First-principles data

According to r2SCAN meta-GGA, YNbV5Sn6 in Cmm2 has an average bond length from V to its 10 closest atoms of 2.806 Å.